I* on W(110) was studied in rev-vdW-DF2, where its shortest I–W bond length between adsorbate and surface equals 2.83 Å.